We ran PBE on MnFeCo₆Si₈ (space group R3, no. 146) (remark: doubtful: it includes the strain energy of another functional's geometry) and found that its formation energy per atom is -0.53 eV atom⁻¹. When TaSi₅C₆ (space group P3m1, no. 156) is calculated with PET-OMAD-S (machine-learned potential), the formation energy per atom is -0.13 eV atom⁻¹. When Li₂La₂Cr₃O₁₀ (space group Immm, no. 71) is calculated with PBE+U, the formation energy per atom is -2.64 eV atom⁻¹. When Ca₂TiSnO₆ (space group P4/mmm, no. 123) is calculated with r2SCAN (remark: doubtful: it includes the strain energy of another functional's geometry), the formation energy per atom is -2.84 eV atom⁻¹. When InBN₂ (space group P3m1, no. 156) is calculated with r2SCAN (remark: doubtful: it includes the strain energy of another functional's geometry), the formation energy per atom is 0.07 eV atom⁻¹. When VIr₄B₂P (space group I4/mcm, no. 140) is calculated with PBE, the formation energy per atom is -0.16 eV atom⁻¹. When Lu2GaYO6 (space group P-6m2) is calculated with MACE-MPA-0+D3(BJ) (machine-learned potential), the formation energy per atom is -3.34 eV atom⁻¹. When FeNiSbBr (space group P3m1) is calculated with PBE (remark: doubtful: it includes the strain energy of another functional's geometry), the formation energy per atom is 0.26 eV atom⁻¹.